Computed values

Task: estimate the RPBE on r²SCAN geometries result for substitutional Sb on the Nb site in amorphous Ni<sub>60</sub>Nb<sub>40</sub> (mean across local environments, one per site) (remark: the same calculation in r2SCAN missed its lab check; a learned potential made the glass; only 1 site gave a value; sites were chosen for an easy hop of the host's atom).
Answer: Q − Q<sub>self</sub> for the vacancy hop, with Nb as the self-diffusing atom (barrier difference less binding) -0.37 eV

Q: What does rev-vdW-DF2 give for the surface reaction CH<sub>3</sub>CH(CH<sub>3</sub>)NC(CH<sub>2</sub>)NC(CH<sub>3</sub>)CH<sub>3</sub>* → CH<sub>3</sub>CH(CH<sub>3</sub>)NC(CH<sub>2</sub>)NC(CH<sub>2</sub>)CH<sub>3</sub>* + H* over η2-CuAl(001) (Al/Cu termination, b < c < a setting) (remark: the barrier may be far too high, as the path may not begin at the reactant's lowest pose)?
A: The transition-state C–H bond length for the bond being broken is 1.61 Å, the absolute value of the transition-state imaginary frequency, frozen slab is 756 cm^-1, the q<sub>ads</sub>(TS), net Bader charge is -2.04 e and the ΔZPE‡ (forward) is -0.15 eV.